Calculated properties

According to PBEsol, of the electrons alone, at long wavelengths, cubic Ba₂HfTiO₆ (Fm-3m, no. 225) has a refractive index (RI) of 2.360 and a Δn of 0.000.